{"formula": "Ga2AuSe4", "sg": "P-42m, No. 111", "xc": "HSE12s", "electronic density of states near the Fermi level (within about 0.4 eV) [states/eV per atom]": 0.391}
{"formula": "NbTiHfN3", "sg": "P3m1, No. 156", "case": "C_N (next to 3 Hf and 3 Nb), 1 in 27", "xc": "GGA-PBEsol", "remark": "doubtful: the result may have an error that comes from the set-up or the analysis", "electronic density of states near the Fermi level (within about 0.4 eV) [states/eV per atom]": 0.392}